Calculated properties

When Fe5Rh3 in Im-3m is calculated with TM, the magnetization M is 2.25 μ_B/atom. When Ni5Pt3Pd6Al2 in C2 is calculated with GAM (remark: doubtful), the magnetization M is 0.28 μ_B/atom.